Q: What does r2SCAN+D3(BJ) give for TaMn2S6 [No. 12] (treated as non-magnetic)?
A: The lattice parameter along the a axis is 12.67 angstrom, the unit-cell parameter b is 3.251 angstrom, the unit-cell parameter c is 7.670 angstrom, the crystal density is 5.338 g cm⁻³ and the average nearest-neighbor distance is 2.264 angstrom.

Q: What does HSE give for Bi2TlS4Cl [No. 12] (at 1.5 GPa)?
A: The lattice parameter along the a axis is 12.57 angstrom, the unit-cell parameter b is 3.953 angstrom, the unit-cell parameter c is 8.415 angstrom, the crystal density is 6.941 g cm⁻³, the average nearest-neighbor distance is 2.689 angstrom and the avg. NN distance at the Tl site (6 neighbors) is 2.690 angstrom.

Task: estimate the r²SCAN result for Ga4Al2PSb5 [No. 156] (uniaxially strained by +1.5% along [1-100]).
Answer: lattice parameter along the a axis 4.293 angstrom, unit-cell parameter c 21.03 angstrom, crystal density 4.858 g cm⁻³, average nearest-neighbor distance 2.585 angstrom, shortest center-to-vertex distance in the Sb coordination polyhedron 2.628 angstrom and longest Sb bond length in the first coordination shell 2.686 angstrom

Q: What does r²SCAN give for Mg3Y4Ag [No. 123] (-1.5% (110) biaxial strain)?
A: The lattice parameter along the a axis is 3.743 angstrom, the unit-cell parameter c is 14.86 angstrom, the crystal density is 4.281 g cm⁻³, the average nearest-neighbor distance is 3.186 angstrom, the shortest center-to-vertex distance in the Ag coordination polyhedron is 3.130 angstrom and the longest Ag bond length in the first coordination shell is 3.181 angstrom.

Task: estimate the HSE result for Fr2AsOF5 [No. 107] (at 3 GPa).
Answer: lattice parameter along the a axis 6.164 angstrom, unit-cell parameter c 9.348 angstrom, crystal density 5.908 g cm⁻³, average nearest-neighbor distance 2.060 angstrom, shortest center-to-vertex distance in the As coordination polyhedron 1.649 angstrom and longest As bond length in the first coordination shell 1.802 angstrom

Task: estimate the r2SCAN+D3(BJ) result for C12H8AgN5O3 [No. 5] (at 4.5 GPa).
Answer: lattice parameter along the a axis 26.28 angstrom, unit-cell parameter b 6.078 angstrom, unit-cell parameter c 3.290 angstrom, crystal density 2.412 g cm⁻³, average nearest-neighbor distance 1.190 angstrom and shortest center-to-vertex distance in the H coordination polyhedron 1.075 angstrom

Q: What does GGA-PBE give for Ho3MnCrSe7 [No. 173]?
A: The lattice parameter along the a axis is 9.938 angstrom and the unit-cell parameter c is 6.655 angstrom.

Q: What does r²SCAN give for SrBaHf2O6 [No. 123]?
A: The lattice parameter along the a axis is 4.134 angstrom, the unit-cell parameter c is 8.268 angstrom, the crystal density is 7.965 g cm⁻³ and the average nearest-neighbor distance is 2.229 angstrom.